Computed values

Within B3LYP-D4/C-PCM, the first intermediate in the aqueous cleavage of the Si-Ge bond of SiH(SiH3)2-GeH3 (a cluster model of SiGe) by water (3 further explicit waters, in pure water, direct path with no adduct; at this point: with the bond broken and a new group on the center) is found to have a Si(central)–Ge(leaving) bond length of 3.535 angstrom, a Si–O distance to the incoming group of 1.734 angstrom and a ∠(new ligand–central atom–leaving group) of 74 degrees.
the fourth transition state in the aqueous cleavage of the Si-Ge bond of SiHF2-GeH3 (a cluster model of SiGe) by F⁻ (3 further explicit waters, etchant at 1 mol/L, associative path; at this point: 2 H transfers) was studied in B3LYP-D4/C-PCM, where its Si(central)–Ge(leaving) bond length equals 5.032 angstrom and its imaginary frequency (absolute value) equals 523 cm⁻¹.
the intermediate in the aqueous oxidation of the Si-Ge bond of SiH-Ge at a corner of a ten-atom cage cut from silicon and capped with H, as on a (111) face, with Si elsewhere (a cluster model of SiGe) by HO2⁻ (3 further explicit waters, etchant at 1 mol/L, multistep oxidation; at this point: adduct) was studied in B3LYP-D4/C-PCM, where its Si(central)–Ge(leaving) bond length equals 2.868 angstrom, its Si–O distance to the incoming group equals 1.797 angstrom and its ∠(new ligand–central atom–leaving group) equals 175 degrees.
the second transition state in the aqueous oxidation of the Si-Ge bond of SiH2(GeH3)-GeH3 (a cluster model of SiGe) by ClO⁻ (3 further explicit waters, etchant at 1 mol/L, multistep oxidation; at this point: Ge-O forms, Si-Ge breaks and O-Cl breaks) was studied in B3LYP-D4/C-PCM, where its Si(central)–Ge(leaving) bond length equals 2.471 angstrom and its imaginary frequency (absolute value) equals 301 cm⁻¹.
Within B3LYP-D4/C-PCM, the SiGe model cluster SiH(GeH₃)(OH)-GeH₃ at the second transition state of its silicon–germanium bond scission by HF in aqueous medium (3 further explicit waters, etchant at 1 mol/L, associative path; at this point: Si-Ge breaks) is found to have a Si(central)–Ge(leaving) bond length of 3.485 angstrom and an imaginary frequency (absolute value) of 55 cm⁻¹.
the second transition state in the aqueous oxidation of the Si-Ge bond of SiH2F-GeH3 (a cluster model of SiGe) by peracetic acid (3 further explicit waters, etchant at 1 mol/L, multistep oxidation; at this point: Si-O forms, Ge-O forms, Si-Ge breaks and O-O breaks) was studied in B3LYP-D4/C-PCM, where its Si(central)–Ge(leaving) bond length equals 2.494 angstrom, its imaginary frequency (absolute value) equals 485 cm⁻¹, its d(Si–O) of the forming bond equals 2.838 angstrom and its attack angle relative to the bond to the leaving group equals 105 degrees.
Within B3LYP-D4/C-PCM, the third transition state in the aqueous oxidation of the Si-Ge bond of SiH2(OH)-GeH3 (a cluster model of SiGe) by peracetic acid (3 further explicit waters, etchant at 1 mol/L, multistep oxidation; at this point: Si-O forms, Ge-O forms, Si-Ge breaks and O-O breaks) is found to have a Si(central)–Ge(leaving) bond length of 2.507 angstrom, an imaginary frequency (absolute value) of 493 cm⁻¹, a d(Si–O) of the forming bond of 2.847 angstrom and an attack angle relative to the bond to the leaving group of 104 degrees.
Within B3LYP-D4/C-PCM, intermediate IM2 in the attack of HF on SiH(SiH₃)₂-GeH₃ (a molecular model of SiGe) leading to Si–Ge cleavage in water (3 further explicit waters, etchant at 1 mol/L, associative path; at this point: with the bond broken and a new group on the center) is found to have a Si(central)–Ge(leaving) bond length of 3.691 angstrom, a Si–F distance to the incoming group of 1.674 angstrom and a ∠(new ligand–central atom–leaving group) of 169 degrees.
Within B3LYP-D4/C-PCM, the second transition state in the aqueous oxidation of the Si-Ge bond of Si(OH)3-GeH3 (a cluster model of SiGe) by H2O2 (3 further explicit waters, etchant at 1 mol/L, multistep oxidation; at this point: Ge-O forms, Si-Ge breaks, O-O breaks and 2 H transfers) is found to have a Si(central)–Ge(leaving) bond length of 2.562 angstrom and an imaginary frequency (absolute value) of 352 cm⁻¹.
the second transition state for H₃PO₄-assisted hydrolysis of the Si–Ge bond in the SiGe cluster model Si(GeH₃)(OH)₂-GeH₃ in aqueous solution (3 further explicit waters, etchant at 1 mol/L, associative path; at this point: Si-Ge breaks and H transfer) was studied in B3LYP-D4/C-PCM, where its Si(central)–Ge(leaving) bond length equals 3.010 angstrom and its imaginary frequency (absolute value) equals 95 cm⁻¹.
Within B3LYP-D4/C-PCM, the second transition state in the aqueous cleavage of the Si-Ge bond of Si(GeH3)(OH)2-GeH3 (a cluster model of SiGe) by HF with HCl (3 further explicit waters, etchant at 1 mol/L, its parts already together, associative path; at this point: Si-Ge breaks) is found to have a Si(central)–Ge(leaving) bond length of 3.259 angstrom and an imaginary frequency (absolute value) of 71 cm⁻¹.
the second transition state in the aqueous cleavage of the Si-Ge bond of SiH3-GeH3 (a cluster model of SiGe) by water (3 further explicit waters, in pure water, direct path with no adduct; at this point: 2 H transfers) was studied in B3LYP-D4/C-PCM, where its Si(central)–Ge(leaving) bond length equals 4.162 angstrom and its imaginary frequency (absolute value) equals 1266 cm⁻¹.
the third intermediate in the aqueous cleavage of the Si-Ge bond of Si(OSiH3)2(GeH3)-GeH3 (a cluster model of SiGe under its native oxide) by F⁻ (3 further explicit waters, etchant at 1 mol/L, associative path; at this point: with the bond broken and a new group on the center) was studied in B3LYP-D4/C-PCM, where its Si(central)–Ge(leaving) bond length equals 4.382 angstrom, its Si–F distance to the incoming group equals 1.723 angstrom and its ∠(new ligand–central atom–leaving group) equals 138 degrees.
the third transition state in the aqueous cleavage of the Si-Ge bond of SiF3-GeH3 (a cluster model of SiGe) by HF (3 further explicit waters, etchant at 1 mol/L, associative path; at this point: Si-O forms and 2 H transfers) was studied in B3LYP-D4/C-PCM, where its Si(central)–Ge(leaving) bond length equals 3.990 angstrom and its imaginary frequency (absolute value) equals 522 cm⁻¹.
the second intermediate in the aqueous cleavage of the Si-Ge bond of Si(GeH3)2(OH)-GeH3 (a cluster model of SiGe) by F⁻ (3 further explicit waters, etchant at 1 mol/L, associative path; at this point: with the bond broken and a new group on the center) was studied in B3LYP-D4/C-PCM, where its Si(central)–Ge(leaving) bond length equals 3.417 angstrom, its Si–F distance to the incoming group equals 1.663 angstrom and its ∠(new ligand–central atom–leaving group) equals 179 degrees.
Within B3LYP-D4/C-PCM, the first transition state in the aqueous cleavage of the Si-Ge bond of Si(GeH3)(OH)2-GeH3 (a cluster model of SiGe) by OH⁻ with N(CH3)4⁺ (3 further explicit waters, etchant at 1 mol/L, its parts already together, associative path; at this point: Si-O forms) is found to have a Si(central)–Ge(leaving) bond length of 2.424 angstrom, an imaginary frequency (absolute value) of 158 cm⁻¹, a d(Si–O) of the forming bond of 2.453 angstrom and an attack angle relative to the bond to the leaving group of 176 degrees.
Within B3LYP-D4/C-PCM, the second transition state in the aqueous oxidation of the Si-Ge bond of Si(GeH3)2F-GeH3 (a cluster model of SiGe) by peracetic acid (3 further explicit waters, etchant at 1 mol/L, multistep oxidation; at this point: Ge-O forms, Si-Ge breaks, O-O breaks and 2 H transfers) is found to have a Si(central)–Ge(leaving) bond length of 2.504 angstrom and an imaginary frequency (absolute value) of 491 cm⁻¹.
the first transition state in the aqueous cleavage of the Si-Ge bond of Si(OSiH3)2(GeH3)-GeH3 (a cluster model of SiGe under its native oxide) by HF (3 further explicit waters, etchant at 1 mol/L, associative path; at this point: Si-F forms and 2 H transfers) was studied in B3LYP-D4/C-PCM, where its Si(central)–Ge(leaving) bond length equals 2.396 angstrom, its imaginary frequency (absolute value) equals 472 cm⁻¹, its d(Si–F) of the forming bond equals 1.921 angstrom and its attack angle relative to the bond to the leaving group equals 88 degrees.
the first transition state in the aqueous oxidation of the Si-Ge bond of SiHF2-GeH3 (a cluster model of SiGe) by peracetic acid (3 further explicit waters, etchant at 1 mol/L, multistep oxidation; at this point: Si-O forms and H transfer) was studied in B3LYP-D4/C-PCM, where its Si(central)–Ge(leaving) bond length equals 2.390 angstrom, its imaginary frequency (absolute value) equals 432 cm⁻¹, its d(Si–O) of the forming bond equals 2.067 angstrom and its attack angle relative to the bond to the leaving group equals 89 degrees.
Within B3LYP-D4/C-PCM, the intermediate in the aqueous oxidation of the Si-Ge bond of SiH2F-GeH3 (a cluster model of SiGe) by peracetic acid (3 further explicit waters, etchant at 1 mol/L, multistep oxidation; at this point: adduct) is found to have a Si(central)–Ge(leaving) bond length of 2.401 angstrom, a Si–O distance to the incoming group of 1.962 angstrom and a ∠(new ligand–central atom–leaving group) of 92 degrees.
Within B3LYP-D4/C-PCM, the second intermediate in the aqueous cleavage of the Si-Ge bond of SiH(GeH3)F-GeH3 (a cluster model of SiGe) by HF (3 further explicit waters, etchant at 1 mol/L, associative path; at this point: with the bond broken and a new group on the center) is found to have a Si(central)–Ge(leaving) bond length of 3.768 angstrom.
the second transition state in the aqueous cleavage of the Si-Ge bond of Si(GeH3)2F-GeH3 (a cluster model of SiGe) by water (3 further explicit waters, in pure water, associative path; at this point: Si-Ge breaks) was studied in B3LYP-D4/C-PCM, where its Si(central)–Ge(leaving) bond length equals 3.554 angstrom and its imaginary frequency (absolute value) equals 42 cm⁻¹.
Within B3LYP-D4/C-PCM, the second transition state in the aqueous oxidation of the Si-Ge bond of Si(SiH3)2(OH)-GeH3 (a cluster model of SiGe) by HO2⁻ (3 further explicit waters, etchant at 1 mol/L, multistep oxidation; at this point: Ge-O forms, Si-Ge breaks, O-O breaks and H transfer) is found to have a Si(central)–Ge(leaving) bond length of 2.638 angstrom and an imaginary frequency (absolute value) of 415 cm⁻¹.
Within B3LYP-D4/C-PCM, the second transition state in the aqueous oxidation of the Si-Ge bond of Si(OSiH3)(GeH3)2-GeH3 (a cluster model of SiGe under its native oxide) by H2O2 (3 further explicit waters, etchant at 1 mol/L, multistep oxidation; at this point: Ge-O forms, Si-Ge breaks, O-O breaks and 2 H transfers) is found to have a Si(central)–Ge(leaving) bond length of 2.574 angstrom and an imaginary frequency (absolute value) of 378 cm⁻¹.